* interface of In0.5Ga0.5As0.9375Sb0.0625 with Al0.625Ga0.375As0.5Sb0.5, pseudomorphic on InP(001): HSE06 + SOC electron barrier from In0.5Ga0.5As0.9375Sb0.0625 into Al0.625Ga0.375As0.5Sb0.5 1.02 eV, hole barrier from In0.5Ga0.5As0.9375Sb0.0625 into Al0.625Ga0.375As0.5Sb0.5 -0.0241 eV, calculated band gap Eg of In0.5Ga0.5As0.9375Sb0.0625 0.562 eV, calculated band gap Eg of Al0.625Ga0.375As0.5Sb0.5 1.56 eV
* Pnnm NiSb2(101) on R-3c TeO3(12-32): r2SCAN+rVV10 with HSE06 band edges (remark: this method failed a lab check: a barrier's change between two metals on one substrate) n-type SBH -0.157 eV, p-type SBH 3.30 eV